Simulation summary

thermal ALD of Mo on Mo(110) from Mo(PhEt)2, then HI, then H2, doses: 10 Pa for 2 s then 100 Pa for 10 s then 100 Pa for 10 s, with 5 s purges, PhEt: ethylbenzene | a mean-field microkinetic model on rev-vdW-DF2 (worse than guessing on published processes) (remark: this model missed its lab check; the model has no sink for the precursor's carbon, so any that stays limits growth; no growth of Mo, with solid MoC favoured; that may be false, as this functional puts deposition too far uphill) | net Mo growth per cycle (100 °C): 0.00 atoms/nm² | net Mo growth per cycle (200 °C): 0.00 atoms/nm² | net Mo growth per cycle (300 °C): 0.00 atoms/nm² | net Mo growth per cycle (400 °C): 0.0060 atoms/nm²